| crystal | space group | theory | result |
|---|---|---|---|
| FrRb2Au3Sb2 | R-3m | r2SCAN+rVV10 | principal component of the electric field gradient at the antimony site 0.106 ×10²¹ V/m²; quadrupole asymmetry parameter for antimony 0.00; modulus of the antimony nuclear quadrupole coupling e²Qq/h 1.39 MHz; max. NQR freq. (Sb) 0.418 MHz |
| Fe2ZrO5 | Cmcm | HSE06 | size of the largest magnetic moment inside any iron atomic sphere 3.95 μ_B; size of the largest magnetic moment inside any oxygen atomic sphere 0.24 μ_B |
| SrEr2S4 | Pnma | r2SCAN shifted to the HSE06 gap | RI at 589 nm (along a) 2.41; RI at 589 nm (along b) 2.47; c-axis refractive index at 589 nm 2.46 |
| CaHgP$_2$O$_7$ | P$\bar{1}$ | r2SCAN | ΔE$_f$ -2.35 eV per atom |
| LaPtCuIn$_5$ | Imm2 | r2SCAN | average Bader volume of La 25.2 Å3; average Bader volume of Pt 25.6 Å3; average Bader volume of Cu 17.9 Å3; average Bader volume of In 22.5 Å3 |
| Zr$_6$PTe$_2$ | P$\bar{6}$2m | r2SCAN | per-atom electron population of the occupied Te(5p) states 4.2; centre of gravity of the occupied Te 5p states with respect to the Fermi energy -5.19 eV |
| CaSn(PO$_4$)$_2$ | C2/m | r2SCAN | B/G 1.47; longitudinal speed of sound 6.23 km s⁻¹; S-wave velocity V$_S$ 3.72 km s⁻¹; average sound velocity 4.12 km s⁻¹; Debye temp. 527 K; minimum lattice thermal conductivity κ$_{min}$ 1.4 W/mK |
| ZrMn4Pt15 | P4/mmm | r2SCAN | average Bader volume of Zr 11.2 Å3; average Bader volume of Mn 9.7 Å3; average Bader volume of Pt 17.0 Å3 |